- LaHAt2 (#194): r²SCAN+D3(BJ) formation energy -1.53 eV per atom
- TaRu2 (#139): RPA@r²SCAN formation energy -0.07 eV per atom
- CoPtNiAl3 (#99): DFT (LDA) (remark: doubtful: it includes the strain energy of another functional's geometry) formation energy -0.76 eV per atom
- Ti2Pd2LiAg (Amm2): WC formation energy -0.33 eV per atom
- ordered CaCu2Se1.5S0.5 (#8): r²SCAN+rVV10 formation energy -1.02 eV per atom
- CaBe2P2 (#164): vdW-DF3-opt1 formation energy -0.82 eV per atom
- MgScRh (#107): DFT-HSE06 formation energy -0.75 eV per atom
- ordered PbSnTe0.5SSe0.5 (#8): DFT-r2SCAN formation energy -0.49 eV per atom
- CaPd2Sn (#166): WC (remark: doubtful: it includes the strain energy of another functional's geometry) formation energy -0.72 eV per atom
- ZrCu2Hg (#225): mBEEF formation energy -0.21 eV per atom
- Nb2AuC (#194): DFT-r2SCAN formation energy -0.50 eV per atom
- BaLu2Ag3 (#123): DFT-r2SCAN formation energy -0.26 eV per atom